compound  space group  theory  hole mass (at 14° from c) [m_e]  hole mass (along b) [m_e]  hole mass (at 14° from the normal to the bc plane) [m_e]
RuNaRbO₃  No. 15  r2SCAN  1.8  8.1  8.2